Simulation summary

With GW (G0W0@HSE06), we obtain for KRhSe2 (R-3m, rhombohedral) a computed band gap of 1.90 eV.
Calculations on LiCuP2 (C2/m, monoclinic) with r2SCAN meta-GGA yield a formation energy from the elements of -0.24 eV per atom.